compound, symmetry, system, functional, remark, lowest principal value of the saddle's elastic dipole less the ground state's orientation average (positive if it expands the crystal) [eV], middle principal value of the saddle's elastic dipole less the ground state's orientation average (positive if it expands the crystal) [eV], highest principal value of the saddle's elastic dipole less the ground state's orientation average (positive if it expands the crystal) [eV]
hexagonal lanthanum sesquioxide, -, "diffusion of interstitial Pd, path: the lowest for long-range travel within one plane, charge 0", DFT (PBEsol), a rival form or path lies close; not checked against measurements, -4.3, -4.1, -0.2
WC-type tantalum(III) nitride, -, "Ta-vacancy-assisted migration of Ta-site Mo, path: the lowest for long-range travel within one plane", RPBE, a rival form or path lies close; not checked against measurements, 4.1, 11.4, 17.2
hafnon (hafnium(IV) silicate), -, "diffusion of interstitial Co, path: the lowest for long-range travel along one line, charge 0", hybrid DFT (HSE06), a rival form or path lies close; the supercell may bias an open shell's anisotropy; not checked against measurements, -2.4, -0.6, 3.4
cubic calcium difluoride, -, "diffusion of interstitial Ni, path: the lowest for long-range travel, charge 0", hybrid DFT (HSE06), not checked against measurements, -8.3, -5.5, -3.0
disilicon dinitride oxide (Si2N2O), "Cmc21, no. 36", "diffusion of interstitial C, path: the lowest for long-range travel, charge 0", DFT (PBEsol), a rival form or path lies close; not checked against measurements, -3.8, 1.0, 11.6
zinc-blende GaAs, F-43m, "V migration by the interstitial mechanism, path: the lowest for long-range travel, charge +2", DFT (r2SCAN), this method missed its lab check, 2.4, 5.4, 6.4
θ-Al2O3, C2/m, "Ni migration by the interstitial mechanism, path: the lowest for long-range travel along one line, charge 0", DFT (PBEsol), not checked against measurements, -3.5, -1.0, 1.8
zinc-blende GaP, F-43m, "Zn migration by the interstitial mechanism, path: the lowest for long-range travel, charge +2", DFT (PBEsol), not checked against measurements, -1.4, 1.0, 1.0
wurtzite BeO, P63mc, "S migration by the vacancy mechanism, path: the lowest for long-range travel within one plane, on O's site, paired with a vacancy of O, charge +2", DFT (PBEsol), a rival form or path lies close; not checked against measurements, -8.5, 1.6, 10.6
boron nitride (BN), "F-43m, no. 216", "B-vacancy-assisted migration of B-site Fe, path: the lowest for long-range travel, charge -3", DFT (r2SCAN), not checked against measurements, -7.4, -2.2, 23.4
zinc-blende CdTe, F-43m, "O migration by the interstitial mechanism, path: the lowest for long-range travel, charge 0", DFT (PBEsol), a rival form or path lies close; not checked against measurements, -2.1, -0.9, 0.8
α-quartz germanium(IV) oxide, -, "diffusion of interstitial Sn, path: the lowest for long-range travel along one line, charge +4", DFT (r2SCAN), depends on the cell's size; a rival form or path lies close; not checked against measurements, -4.5, 2.8, 4.9
zinc-blende aluminium arsenide, "F-43m, no. 216", "Al-vacancy-assisted migration of Al-site Ge, path: the lowest for long-range travel, charge -2", DD-r²SCAN, not checked against measurements, -3.6, -1.8, 5.1
alpha-titanium, -, "Ti-vacancy-assisted migration of Ti-site Ni, path: the lowest for long-range travel within one plane", DFT (PBEsol), a rival form or path lies close; this method missed its lab check, 0.3, 1.3, 4.7
ZrSiO4, I41/amd, "Mo migration by the interstitial mechanism, path: the lowest for long-range travel along one line, charge +2", DFT (PBEsol), the supercell may bias an open shell's anisotropy; not checked against measurements, -4.2, 3.2, 8.1
bcc elemental tantalum, -, "Ta-vacancy-assisted migration of Ta-site Zn, path: the lowest for long-range travel", DFT (PBEsol), a rival form or path lies close; this method missed its lab check, -3.3, 2.3, 2.6
C-type scandium sesquioxide, -, "diffusion of interstitial Cl, path: the lowest for long-range travel, charge +1", DFT (r2SCAN), a rival form or path lies close; not checked against measurements, -12.7, -9.8, 8.0
CuAu-I ordered In0.5Ga0.5As, "P-4m2, no. 115", "diffusion of interstitial Ca, an ordered alloy, path: the lowest for long-range travel within one plane, charge +2", hybrid DFT (HSE06), a rival form or path lies close; not checked against measurements, -4.4, 5.5, 7.3